| Formula | Symmetry | Method | ΔHf [eV/atom] |
|---|---|---|---|
| AuCu2Sn4 | R-3m, no. 166 | PBEsol | -0.1 |